DFT results

crystal; case; theory; remark; core-level C 1s binding-energy shift (relative to C bonded to 3 H and C in gaseous tBuCOOH, a mean over 3 such atoms) [eV]
α-cristobalite SiO2(101) with 4.9 single silanols per nm²; "C atom (in a molecule with no bond to the surface; bonded to 3 H and C; one of 3 alike) of intact adsorbed tBuCOOH, coverage 0.61 per nm²"; PBEsol ΔSCF on r2SCAN+rVV10 geometries; not checked against measurements; -0.07